First-principles data

Compound	Space group	Theory	Result
Mn3O4	Pbcm	r2SCAN+U	r.m.s. amplitude of vibration of manganese parallel to the a axis at 298 K 0.075 Å; rms displacement u_rms of Mn along [010] at T = 298 K 0.070 Å; square root of the c-axis mean-square displacement (MSD) of Mn at 298 K 0.077 Å; r.m.s. amplitude of vibration of oxygen parallel to the a axis at 298 K 0.084 Å; rms displacement u_rms of O along [010] at T = 298 K 0.076 Å; square root of the c-axis mean-square displacement (MSD) of O at 298 K 0.077 Å
AlCrGa₂O₆	#146	r2SCAN+U	square root of the c-axis mean-square displacement (MSD) of O at 298 K 0.066 Å; rms thermal displacement of O atoms normal to the c axis at 298 K 0.061 Å
GaNi₂S₂Se	#1	r2SCAN	r.m.s. amplitude of vibration of selenium parallel to the a axis at 298 K 0.091 Å; rms displacement u_rms of Se along [010] at T = 298 K 0.090 Å; square root of the c-axis mean-square displacement (MSD) of Se at 298 K 0.092 Å; r.m.s. amplitude of vibration of sulfur parallel to the a axis at 298 K 0.095 Å; rms displacement u_rms of S along [010] at T = 298 K 0.099 Å; square root of the c-axis mean-square displacement (MSD) of S at 298 K 0.102 Å
SrCrO4	P21/c	r2SCAN	r.m.s. amplitude of vibration of oxygen parallel to the a axis at 298 K 0.121 Å; rms displacement u_rms of O along [010] at T = 298 K 0.122 Å; square root of the c-axis mean-square displacement (MSD) of O at 298 K 0.120 Å
CoPt8	I4/mmm	r2SCAN	square root of the c-axis mean-square displacement (MSD) of Co at 298 K 0.076 Å; rms thermal displacement of Co atoms normal to the c axis at 298 K 0.077 Å; square root of the c-axis mean-square displacement (MSD) of Pt at 298 K 0.064 Å; rms thermal displacement of Pt atoms normal to the c axis at 298 K 0.065 Å
1:2 ordered perovskite barium magnesium niobium oxide	-	r2SCAN	square root of the c-axis mean-square displacement (MSD) of Ba at 298 K 0.076 Å; rms thermal displacement of Ba atoms normal to the c axis at 298 K 0.077 Å; square root of the c-axis mean-square displacement (MSD) of Mg at 298 K 0.072 Å; rms thermal displacement of Mg atoms normal to the c axis at 298 K 0.071 Å; square root of the c-axis mean-square displacement (MSD) of Nb at 298 K 0.054 Å; rms thermal displacement of Nb atoms normal to the c axis at 298 K 0.057 Å
vaterite-type gadolinium orthoborate	#15	r2SCAN	r.m.s. amplitude of vibration of oxygen parallel to the a axis at 298 K 0.072 Å; rms displacement u_rms of O along [010] at T = 298 K 0.072 Å; square root of the c-axis mean-square displacement (MSD) of O at 298 K 0.069 Å
Zr2Pd2GaBi	I-42d	r2SCAN	square root of the c-axis mean-square displacement (MSD) of Zr at 298 K 0.070 Å; rms thermal displacement of Zr atoms normal to the c axis at 298 K 0.072 Å; square root of the c-axis mean-square displacement (MSD) of Pd at 298 K 0.075 Å; rms thermal displacement of Pd atoms normal to the c axis at 298 K 0.075 Å; square root of the c-axis mean-square displacement (MSD) of Ga at 298 K 0.078 Å; rms thermal displacement of Ga atoms normal to the c axis at 298 K 0.082 Å